Calculated properties

oxygen vacancy (V_O) close to the interface between amorphous HfO₂ and amorphous In₂O₃, d = 6.5 Å from interface 1 into a-In₂O₃, local coordination 4 × In / TASK (remark: one site in one model; shallow levels aren't counted; a lower structure may be missing) / stable charge state at the VBM of amorphous In₂O₃: 2 e / equilibrium charge state at E_F = E_C in a-In₂O₃: 0.00 e